First-principles data

[DFT (r2SCAN)] rhombohedral Gd3YO6 (space group R-3), (14-50) slab: surface energy = 1.4 J/m²
[DFT (r2SCAN)] Ga16Al16As31P (space group Fmm2), (131) surface: surface energy = 1.0 J/m²
[r²SCAN+rVV10] monoclinic YSc3O6 (space group P2_1/m), (1 0 -1) slab: surface energy = 1.7 J/m²
[DFT-PBEsol] hexagonal Nb2Co3Ge (space group P6_3/mmc), (10-12) slab, spin-unpolarized: surface energy = 2.6 J/m²